Calculated properties

r2SCAN+U shifted to the HSE06 gap predicts that Li2CrCl4 [C2/c] has a 589 nm index of refraction with vibration direction nearly normal to (001) of 1.69, a nb(589 nm) of 1.74 and a refractive index at 589 nm for light polarized at 8° to a of 1.74.
r2SCAN shifted to the HSE06 gap predicts that Cu2PdO4 [P-1] has a n(589 nm) at 27° from c of 3.41, a refractive index at 589 nm for light polarized at 44° to a of 5.08 and a refractive index n at 45° from [010] (λ = 589 nm) of 5.65.
r2SCAN+rVV10 shifted to the HSE06 gap predicts that RbNaAgCl3 [P21/m] has a n(589 nm) at 37° from c of 1.70, a nb(589 nm) of 1.71 and a refractive index at 589 nm for light polarized at 18° to a of 1.72.
r2SCAN+rVV10 shifted to the HSE06 gap predicts that K2AcBiS4 [P2/m] has a refractive index at 589 nm normal to the ab plane of 2.43, a na(589 nm) of 2.61 and a nb(589 nm) of 2.70.
r2SCAN+rVV10 shifted to the HSE06 gap predicts that NaLiTe [Pnma] has a na(589 nm) of 2.41, a nb(589 nm) of 2.39 and a refractive index along the c axis at 589 nm of 2.41.
r2SCAN shifted to the HSE06 gap predicts that wollastonite (CaSiO3) [P-1] has a refractive index at 589 nm for light polarized at 36° to a of 1.63, a nb(589 nm) of 1.64 and a n(589 nm) at 43° from c of 1.64. Experimentally, it has a refractive index of 1.632 (wollastonite, at 589 nm, single listed value).
r2SCAN+rVV10 shifted to the HSE06 gap gives Tl2Sc2SnS6 [C2/m] a n(589 nm) at 25° from c of 2.95, a refractive index at 589 nm for light polarized at 41° to a of 3.00 and a nb(589 nm) of 3.02.
r2SCAN shifted to the HSE06 gap gives Cs2TlRuOF5 [I4mm] a refractive index perpendicular to the c axis at 589 nm of 1.72 and a refractive index along the c axis at 589 nm of 1.86.